ZrSiO4 (I41/amd) by B1WC => calculated band gap 6.30 eV; vs measured: band gap 6.5 eV (body-centred tetragonal, approximate experimental value)
C14H14N4O4 (P-1) by HSE06+D3 => calculated band gap 3.17 eV
tetragonal Ag2TlNbO4 (I-42m), constrained to the Na2TlNbO4 lattice by GW (G₀W₀@PBEsol) => calculated band gap 3.09 eV
rhombohedral Sr2SI2 (R-3m) by mBJ => calculated band gap 4.03 eV
Pb3HgTe4 (P1), P1 order with 46% unlike pairs by ωB97X => calculated band gap 3.86 eV
triclinic ScAl5As5Se (P1) by HSE => calculated band gap 0.00 eV
triclinic C3F6 (P-1), at 4 GPa by rVV10 => calculated band gap 4.64 eV
rhombohedral Pt4GeTe5 (R-3m), (11-20)-plane biaxial strain: -1.2% by HSE => calculated band gap 0.00 eV
InAl5P2As4 (P3m1) by HSE => calculated band gap 1.38 eV
SbCl5 (P21/c), at 1 GPa by r²SCAN+D4 => calculated band gap 2.07 eV
Zr4SnC2Sb (P-6m2), at 3 GPa by HSE => calculated band gap 0.00 eV
orthorhombic BaSiO3, (001)-plane biaxial strain: -1.2% by LDA => calculated band gap 4.57 eV